Ag2Rh5 in I4/mmm, +2% uniaxial strain along [001] by PBEsol (remark: without LO-TO splitting) -> highest zone-center phonon 233 cm-1